DFT results

* Hf₂ZrMo (space group P4/mmm): r2SCAN meta-GGA wavelength (dip in reflectance) 420 nm, reflectance (dip in reflectance) 43 %